We ran r²SCAN+rVV10 on Zr2AsTe2 in R-3m and found that its colour CIELAB (L*) is 68, its colour CIELAB (a*) is 3, its colour CIELAB (b*) is -2 and its colour CIELAB (C*) is 3.